{"compound": "monoclinic Cu2Cs2Br5", "space_group": "C2/m, no. 12", "method": "HSE", "sizes of the largest moments within atomic spheres (Cu) [μB]": 0.29}
{"compound": "monoclinic Nb2O2F3", "space_group": "C2/c, no. 15", "method": "r²SCAN", "electron effective mass [electron masses]": 1.60}
{"compound": "Rb2OSeCl4", "space_group": "Cmcm", "method": "r2SCAN+rVV10", "electron density of states mass [m_e]": 3.8, "effective density of conduction states at 300 K [per cm³]": 1.9e+20, "distance to the next conduction band [eV]": 0.02, "hole mass [m_e]": 3.8, "hole density of states mass [m_e]": 9.2, "effective density of valence states at 300 K [per cm³]": 7e+20}
{"compound": "InNb4Te8", "space_group": "Imm2", "method": "r2SCAN+rVV10", "remark": "elastically unstable", "density [g/cm³]": 6.89}